compound	space group	theory	remark	result
Ti3MgC (titanium magnesium carbide)	Pm-3m, #221	DFT (PBEsol)	without LO-TO splitting	highest optical phonon frequency at Γ 654 1/cm
Hf3 Pt1 S7 Te1	R3m, #160	DFT (r2SCAN)	-	calculated bandgap energy 0.46 eV
Fe2 Li1 P1 Si1	I4mm, #107	SevenNet-l3i5 (machine-learned potential)	-	volume per atom 13.4 Å³/atom
LiFeF6	P312	PBEsol+U	-	magnetization M 0.38 μB per atom